LuHfTi2N4 (space group P2/m) by r2SCAN => electronic DOS in a window of about ±0.2 eV centered on the Fermi energy 0.377 states/eV per atom
Zr2N (space group I41/amd) by r2SCAN => electronic DOS in a window of about ±0.2 eV centered on the Fermi energy 0.400 states/eV per atom